First-principles data

orthorhombic Pd3 S1 (No. 63) | r2SCAN+rVV10 | theoretical density 9.43 g cm⁻³ | energy above the lowest-energy combination of other phases 2 meV per atom | cohesive energy 4.37 eV atom⁻¹ | electronic density of states at the Fermi level N(EF) 0.25 per eV per atom; vs lab value: Pd3 S1 (orthorhombic high-temperature phase, Ama2): density = 9.57 g/cm³ (quenched, X-ray)
tetragonal N4 O3 Si3 Y2 (No. 113) | r2SCAN+rVV10 | theoretical density 4.33 g cm⁻³ | energy above the lowest-energy combination of other phases 20 meV per atom | cohesive energy 6.64 eV atom⁻¹
Ba7Pb(O2)8 (I4mm) | PBE0 | theoretical density 5.97 g cm⁻³ | energy above the lowest-energy combination of other phases 70 meV per atom
tetragonal Be1 Ge1 P2 (No. 122) | r2SCAN+rVV10 | theoretical density 3.44 g cm⁻³ | energy above the lowest-energy combination of other phases -41 meV per atom | cohesive energy 4.10 eV atom⁻¹
trigonal Cu1 Te2 Y1 (No. 156) | r2SCAN+rVV10 | theoretical density 6.10 g cm⁻³ | energy above the lowest-energy combination of other phases 29 meV per atom | cohesive energy 4.42 eV atom⁻¹
orthorhombic Au1 Br3 Tl1 (No. 36) | HSE06+D3 | theoretical density 6.73 g cm⁻³ | energy above the lowest-energy combination of other phases 36 meV per atom
orthorhombic Al1 N1 O2 Zn2 (No. 36) | DFT-r2SCAN | theoretical density 4.99 g cm⁻³ | energy above the lowest-energy combination of other phases 11 meV per atom | cohesive energy 4.51 eV atom⁻¹
Pr3Ni6Ga2 (Im-3m) | DFT-r2SCAN | theoretical density 8.20 g cm⁻³ | energy above the lowest-energy combination of other phases 26 meV per atom | electronic density of states at the Fermi level N(EF) 0.65 per eV per atom
orthorhombic Ge2 Hf3 Ni4 Si2 (No. 71) | DFT-r2SCAN | theoretical density 10.31 g cm⁻³ | energy above the lowest-energy combination of other phases -16 meV per atom | cohesive energy 5.79 eV atom⁻¹ | electronic density of states at the Fermi level N(EF) 0.22 per eV per atom
Ag2BeSiS4 (I-4) | DFT-r2SCAN | theoretical density 4.14 g cm⁻³ | energy above the lowest-energy combination of other phases -3 meV per atom | cohesive energy 3.91 eV atom⁻¹
rhombohedral N2 Zr3 (No. 167) | DFT-r2SCAN | theoretical density 6.93 g cm⁻³ | energy above the lowest-energy combination of other phases 31 meV per atom | cohesive energy 6.91 eV atom⁻¹ | electronic density of states at the Fermi level N(EF) 0.38 per eV per atom
Sm3Co2Ge3 (Cmcm) | DFT-r2SCAN | theoretical density 8.12 g cm⁻³ | energy above the lowest-energy combination of other phases 45 meV per atom | electronic density of states at the Fermi level N(EF) 0.33 per eV per atom
triclinic B16 Ni40 P1 (No. 1), spin-paired calculation | DFT-r2SCAN | theoretical density 8.14 g cm⁻³ | cohesive energy 5.32 eV atom⁻¹ | electronic density of states at the Fermi level N(EF) 0.413 per eV per atom
rhombohedral Ba2 Mg7 (No. 166) | DFT-r2SCAN | theoretical density 2.65 g cm⁻³ | energy above the lowest-energy combination of other phases 17 meV per atom | cohesive energy 1.85 eV atom⁻¹ | electronic density of states at the Fermi level N(EF) 0.68 per eV per atom
beta-BiFeO₃ | r2SCAN+U+rVV10 | theoretical density 8.72 g cm⁻³ | energy above the lowest-energy combination of other phases 13 meV per atom; vs lab value: BiFeO3 (rhombohedral R3c): density = 8.33 g/cm³ (powder, X-ray density, XRD Rietveld)
orthorhombic Ac2 Ir1 (No. 62) | DFT-r2SCAN | theoretical density 9.33 g cm⁻³ | energy above the lowest-energy combination of other phases -44 meV per atom | cohesive energy 5.39 eV atom⁻¹ | electronic density of states at the Fermi level N(EF) 0.60 per eV per atom